Computed values

4H-silicon carbide, vacancy on the Si sublattice, 4H polytype, quasicubic silicon site, +2 charge state, defect density 1 × 10²⁰ cm⁻³, without phonon-electron scattering, orientational average by PBEsol (partly with r2SCAN force constants) + T-matrix and Boltzmann transport (remark: the same calculation in r2SCAN missed its lab check on dopants that give free carriers; the defect's scattering is probably a little low; the change in the bonds probably reaches beyond the atoms calculated; rough, as its electronic state depends on the k-points; a lower structure may have been missed; this charge state may not be the stable one; sensitive to a small gap between the defect's levels) → relative lowering of the 300 K lattice thermal conductivity 69 %, extra thermal resistivity at T = 300 K 5.3 m K/kW
β-Si₃N₄(0001) with NH₂ and NH coverages of 6.0 and 6.0 nm⁻², etch step (*N)2(*NH)SnF + H2O(g) → (*N)2SnF(OH)···*NH2 (H2O adding across the Sn-N back bond (to *NH); Sn in place of the reacting Si atom), supercell cross-section 1.50 nm² by transition-state theory on HSE06-D3(BJ)//r2SCAN+rVV10 with a CCSD(T) cluster correction (remark: r2SCAN+rVV10 missed its lab check on barriers) → decadic logarithm of the barrier-crossing frequency per vacant site in s⁻¹ from the gas at 1 Torr and 25 °C -3.4, decadic logarithm of the barrier-crossing frequency per vacant site in s⁻¹ from the gas at 1 Torr and 250 °C -1.3, decadic logarithm of the barrier-crossing frequency per vacant site in s⁻¹ from the gas at 1 Torr and 600 °C -0.1, log₁₀ of the surface reaction rate constant k (s⁻¹) from the adsorbed state at 25 °C 2.6, log₁₀ of the surface reaction rate constant k (s⁻¹) from the adsorbed state at 250 °C 7.2, log₁₀ of the surface reaction rate constant k (s⁻¹) from the adsorbed state at 600 °C 9.7
In-Ga-Zn oxide (amorphous, 10:1:1 metal atomic ratio), O atom (bonded to 4 In; 3.70 Å from the defect) at interstitial H (charge -1; as a hydroxyl; nearest metals In at 2.4 Å, In at 2.5 Å, In at 2.5 Å, In at 2.6 Å and In at 3.1 Å) by HSE06 on r2SCAN geometries (remark: such values missed their lab check; a learned potential made the glass; it may ionize in a larger cell; metals trap two of the electrons, and in HSE06 such forms are almost never as stable as charge +1; includes a lasting rearrangement of the glass) → ¹⁷O quadrupole coupling C_Q (eQV_zz/h) 2.50 MHz
bare Mo(110), ordered monolayer of the phosphonic acid C6H7O3P (R-PO(OH)2 → RPO3* + H2, R = phenyl) by BEEF-vdW on rev-vdW-DF2 geometries (remark: not checked against measurements; a small difference, which magnifies errors) → ΔE per added molecule (3.58 → 4.09 molecules/nm², ΔE < 0 favorable) -2.6 eV, ΔE per added molecule (4.09 → 4.77 molecules/nm², ΔE < 0 favorable) 0.3 eV
a-SiO₂ slab with 4.1 surface OH per nm², reaction O-H* + HfCp2Me2 → O-Hf(C5H5)2Me* + CH4 (HfCp2Me2 = bis(cyclopentadienyl)dimethylhafnium) at a full inhibitor layer of acetic acid (bound by AcOH + OH* → C2H3O2* + H2O; 3.4 per nm²), less one molecule per cell,, simulation cell cross-section 1.45 nm² by optB88-vdW//r2SCAN+rVV10 (remark: not checked against measurements; one patch of a glass that a learned potential made; the slab has a lower form) → transition-state energy relative to the separated reactants -0.34 eV, barrier height measured from the adsorbed state 0.68 eV, transition-state energy difference between the inhibited and uninhibited surfaces (inhibited − uninhibited, each at its best site) 0.72 eV, ΔE_rxn (separated reactants → adsorbed products) -2.35 eV, energy of the separated products relative to the separated reactants -2.54 eV
the (011) twin boundary in monoclinic ZrO2 by r2SCAN (remark: from thin grains and few k-points, so it can be tenths of an eV off; the two grains' band edges are offset, which narrows the gap; may depend on the cell's size) → calculated band-gap energy 3.87 eV
the reaction Ir(MeCp)(chd)* → Ir(MeCp)* + chd* on Ir(211), chd: 1,3-cyclohexadiene by harmonic transition-state theory on optB88-vdW//rev-vdW-DF2 (remark: the same calculation in rev-vdW-DF2 missed its lab check on barriers; DFT didn't follow the whole path; an earlier saddle may be higher) → log₁₀ of the forward rate constant k_f (s⁻¹) at 200 °C 7.2, log₁₀ of the forward rate constant k_f (s⁻¹) at 300 °C 8.2, log₁₀ of the forward rate constant k_f (s⁻¹) at 400 °C 8.9, log10(k_rev/s⁻¹) at 300 °C, per site at unit coverages -5.7, reactive sticking coefficient at 300 °C (log10) 0.0
second transition state in the aqueous cleavage of the Ge-H bond of Ge(SiH3)(OH)2-H (a cluster model of SiGe) by OH⁻, 3 further explicit waters, etchant at 1 mol/L, associative path; at this point: Ge-H breaks by ωB97M-V/SMD//B3LYP-D4 → WBI(Ge–H_leaving) 0.11, intrinsic atomic orbital partial charge on the central germanium atom 1.28 e, leaving H atom charge (IAO) -0.49 e
amorphous indium zinc oxide with an atomic In:Zn ratio of 5:1, O atom (bonded to 2 In and 1 Zn; 2.62 Å from the defect) at interstitial H (charge -1; as a hydroxyl; nearest metals Zn at 2.5 Å, In at 2.6 Å, In at 2.8 Å, In at 2.9 Å and In at 2.9 Å) by r2SCAN (remark: such values missed their lab check; a learned potential made the glass; it may ionize in a larger cell; metals trap two of the electrons, and in HSE06 such forms are almost never as stable as charge +1; includes a lasting rearrangement of the glass; the sign means little, as η is near 1) → ¹⁷O quadrupole coupling C_Q (eQV_zz/h) 2.40 MHz, quadrupolar asymmetry parameter η_Q 0.96
bare Re(0001), etch step CH3Cl(g) → CH3 (on 3 Re) + Cl (on 3 Re) (CH3Cl breaking its C-Cl bond), 1.05 nm² cell by RPBE//r2SCAN+rVV10 (remark: not checked against measurements; its electronic state is in doubt) → E_ads of the reactant prior to reaction (more negative = stronger binding) 0.06 eV
(Ca, Hf)-codoped w-GaN with Ca on 8.33% and Hf on 8.33% of cation sites, unstressed single-domain crystal, disorder represented by a single Ga₄₀Ca₄Hf₄N₄₈ quasirandom cell by PBEsol (remark: the same calculation in r2SCAN+rVV10 missed its lab check) → piezoelectric coefficient d33 5.8 pm/V, piezoelectric coefficient d31 -2.6 pm/V, piezoelectric coefficient d15 -4.1 pm/V, effective piezoelectric coefficient d33,f of a clamped film along c 3.90 pm/V
Si(100)-(2×1), with one Cl on each dimer atom, etch step (*Si)2(*SiCl)SiCl + HF(g) → (*Si)2(*SiCl)SiF + HCl(g) (HF replacing Cl), 1.18 nm² cell by r2SCAN+rVV10 (remark: not checked against measurements) → E_ads = E(surface + reactant) − E(surface) − E(reactant) -0.17 eV, energy of the separated products relative to the separated reactants -0.17 eV, ΔE_rxn from isolated reactants to adsorbed products (before desorption) -0.34 eV, energy required to desorb the volatile reaction product 0.17 eV
γ-indium monoselenide, interstitial Cl by r2SCAN+rVV10 with HSE06 band edges (remark: a lower state may be missing) → (+1/-1) thermodynamic transition level above the valence band edge 1.01 eV, (+1/-1) thermodynamic transition level below the conduction band edge 0.15 eV
intermediate of the gas-phase silylation Pt(acac)2 + SiH4 → Pt(SiH3)(acac) + Hacac, singlet, whose only reacting bonds are the old Pt-O and the new Pt-Si; Hacac: acetylacetone (enol), acac: acetylacetonate by PW6B95-D3(BJ)//ωB97X-D3(BJ) (remark: not checked against measurements; a run didn't converge) → H(298 K) − ΣH(free reactants, 298 K) -22.6 kJ/mol
amorphous gallium zinc oxide with an atomic Ga:Zn ratio of 2:1, Zn atom (bonded to 3 O; 3.70 Å from the defect) at an O vacancy (charge +2; the missing O was bonded to 1 Ga and 2 Zn; nearest metals Ga at 1.9 Å, Zn at 2.9 Å, Ga at 2.9 Å, Zn at 3.0 Å and Zn at 3.1 Å) by HSE06 on r2SCAN geometries (remark: such values missed their lab check; a learned potential made the glass) → ⁶⁷Zn NMR quadrupolar coupling parameter C_Q 58.5 MHz
cubic rhodium (#225), free-standing (111) nanofilm (thickness 3.08 nm), thickness of 14 atomic planes by PBEsol on rescaled r2SCAN geometries (remark: not checked against measurements) → excess energy with respect to bulk at 0 K 0.133 eV per atom, energy relative to bulk, normalised to the nominal surface area (T = 0 K) 2.41 J/m2
low-density non-crystalline InGaZnO₄ (mass density 5.24 g/cm³), Ga atom (bonded to 4 O; 3.19 Å from the defect) at an O vacancy (charge +2; the missing O was bonded to 2 In and 1 Ga; nearest metals In at 2.4 Å, Ga at 2.5 Å, In at 2.6 Å, Ga at 3.2 Å and In at 3.4 Å) by r2SCAN (remark: not checked against measurements; a learned potential made the glass; without the cell's charged background, about 0.2 eV higher per unit of positive charge; with the core hole its sign may differ) → Ga 1s binding energy shift in the initial-state approximation, relative to the Ga mean in the pristine film 0.45 eV, initial-state Ga 1s core-level shift (CLS) from the same atom's binding energy in the pristine structure 0.53 eV
isolated neutral Ti–W diatomic system, lowest electronic state found, classical scattering, repulsive part of the potential, Ti projectile on a stationary W target, lab-frame energy by scalar-relativistic r2SCAN (remark: not checked against measurements) → cross-section for nuclear stopping at an energy of 126 eV 161 eV Å², cross-section for nuclear stopping at an energy of 378 eV 318 eV Å², cross-section for nuclear stopping at an energy of 1260 eV 612 eV Å², cross-section for nuclear stopping at an energy of 3781 eV 986 eV Å²
gaseous SeH(vinyl), name: hydrido(vinyl)selenium by ωB97M-V//ωB97X-D3(BJ) (remark: not checked against measurements; the ion is at best metastable) → AEA -0.79 eV, anion vertical detachment energy 1.19 eV
formation of P(O)(OH)₂(OInCl₂(H₂O)) and SbH₃ from H₃PO₄ and InCl₂(SbH₂)(H₂O) in water, in pure water, 1 M undissociated molecules, continuum solvation only by r2SCAN-D4/SMD//B3LYP-D4 (remark: checked against only a few measurements) → ΔG at 25 °C 28.3 kJ/mol
In–N bond scission in InCl₂(H₂O)-NH₂, a molecular model of InN, via acidic hydrolysis with H₃O⁺ in water, with 3 extra water molecules treated explicitly, 1 mol L⁻¹ etchant, via hydrolysis by r2SCAN-D4/SMD//B3LYP-D4 (remark: this method missed its lab check; includes the metal's uptake of water; the metal may hold too few waters) → ΔG of the reactant complex vs. separated reactants (25 °C) -37.2 kJ/mol, Gibbs energy of the transition state relative to the separated reactants (In-N breaks and H transfer, 25 °C) 22.8 kJ/mol, free energy of the product complex with respect to the isolated reactants at 25 °C -17.4 kJ/mol
electron-impact fragmentation of RuHF₂ gas into the cation RuHF⁺ and the atomic anion F⁻ by B2GP-PLYP-D3(BJ)//ωB97X-D3(BJ) (remark: not checked against measurements) → thermodynamic threshold (T = 0 K) 10.37 eV
one Pb atom on free-standing graphene with a Stone-Wales defect by rev-vdW-DF2 on r2SCAN+rVV10 geometries (remark: not checked against measurements) → out-of-plane migration barrier through the layer from the landing site 8.38 eV
HCN(a) → CH(a) + N(a) on the Al-terminated (110) face of Al₃Ta by harmonic transition-state theory on optB88-vdW//rev-vdW-DF2 (remark: the same calculation in rev-vdW-DF2 missed its lab check on barriers) → log₁₀ of the forward rate constant k_f (s⁻¹) at 200 °C 7.6, log₁₀ of the forward rate constant k_f (s⁻¹) at 300 °C 8.6, log₁₀ of the forward rate constant k_f (s⁻¹) at 400 °C 9.4, log10(k_rev/s⁻¹) at 300 °C, per site at unit coverages 3.2, reactive sticking coefficient at 300 °C (log10) 0.0
clean (110) surface of NiAl, surface Al atom (bonded to 6 Ni and 4 Al, and to As of the adsorbate; level with the adsorbate-free surface's top heavy atom; one of 2 alike) beside reacted AsH3 (split into AsH (on Al and Ni) and 2 × H (on Ni)), at a coverage of 1.08/nm² by r2SCAN ΔSCF on r2SCAN+rVV10 geometries (remark: its lab check passed, but had no case like this; other products may be lower) → XPS chemical shift of Al 2p3/2 from the substrate component 0.26 eV, Al 2p3/2 CLS in the initial-state approximation, relative to the substrate peak 0.41 eV, Al 2p3/2 final-state shift vs. the substrate line -0.15 eV
Si0.5Ge0.5(100)-(2×1), with one H on each dimer atom, reaction Si-H* + SiH2Cl2 → Si-Cl* + SiH3Cl, 1.22 nm² cell by r2SCAN+rVV10 (remark: one random arrangement of the alloy) → length of the new Si-Cl bond in the product 2.08 angstrom
the aqueous cleavage of the Si-H bond of Si(GeH3)2(OH)-H (a cluster model of SiGe) by HF, 3 further explicit waters, etchant at 1 mol/L, associative path by ωB97M-V/SMD//B3LYP-D4 (remark: this method missed its lab check) → ΔG‡ at 25 °C (maximum rise in G from the reactants or any prior minimum) 69.7 kJ/mol, base-10 logarithm of the per-bond Eyring rate in s⁻¹ at 25 °C and an etchant concentration of 1 mol L⁻¹ 0.6, common logarithm of the per-bond second-order rate constant k_2 in L mol⁻¹ s⁻¹ (Eyring theory, 25 °C, infinite dilution) 0.6
the gas-phase dissociative electron attachment e⁻ + SiCl2Br → SiCl2⁻ + Br by CCSD(T)//ωB97X-D3(BJ) (remark: not checked against measurements) → thermodynamic threshold (T = 0 K) 0.90 eV
monoclinic HfO2 (P21/c), Fe on Hf's site, charge -2, spin 2, about C1 symmetry, nucleus: Fe with 6 O at 2.09 to 2.32 Å, part of the defect and with the most spin by r2SCAN on HSE06 geometries (remark: transition-metal guests' couplings missed their lab check; the orbital term is left out, and may be large) → isotropic ⁵⁷Fe hyperfine coupling constant A_iso -18.7 MHz, anisotropic ⁵⁷Fe hyperfine coupling constant b (A∥ = a + 2b) 5.34 MHz
Σ11 (77-1)/(-5-57)[1-10] asymmetric tilt grain boundary in fcc Cu by r2SCAN (remark: a lower structure may exist; may depend on the cell's size) → min. Cu-Cu interatomic distance, d_min 2.34 angstrom
the aqueous cleavage of the Sn-O bond of Sn(OH)3-OGa(OH)2(H2O) (a cluster model of an oxide of In, Ga, Zn or Sn, such as IGZO or ITO) by acid hydrolysis with H3O⁺, 3 further explicit waters, etchant at 1 mol/L, hydrolysis by B3LYP-D4/C-PCM (remark: this method missed its lab check; the metal has fewer neighbors than in many solids, so may react far more easily than its film; the metal may hold too few waters; ωB97M-V's barriers on metals are below measured ones; forms with a further bridge, which can be much lower, were left out) → Gibbs free energy at 25 °C of the upper point relative to the lower point (points taken from the ωB97M-V barrier) 37.8 kJ/mol
quartz-type germanium dioxide, substitutional Sb on the Ge site, optimal growth conditions for doping, Sb at -0.57 eV and Ge at -1.35 eV on a chemical-potential scale where the pure elements are 0 by r2SCAN with HSE06 band edges (remark: not checked against measurements) → charge-state +1 formation energy (E_F at the VB maximum) -1.86 eV, charge-state 0 formation energy (E_F at the VB maximum) 1.98 eV, charge-state -1 formation energy (E_F at the VB maximum) 5.80 eV, midgap formation energy 0.88 eV